Computed values

Calculations on Au on Si's site next to interstitial vanadium (V, which isn't a vacancy) in diamond cubic Si [Fd-3m] (charge -1, spin 3/2, about C3v symmetry, nucleus: Si with 3 Si at 2.34 to 2.35 Å, 1 Au at 2.46 Å and 1 V at 2.72 Å, 2.72 Å from the atom with the most spin, mean of 3 alike) with r2SCAN on HSE06 geometries (remark: sensitive to the k-mesh) yield a net spin on the atom (in its Voronoi cell) of -0.003 electrons.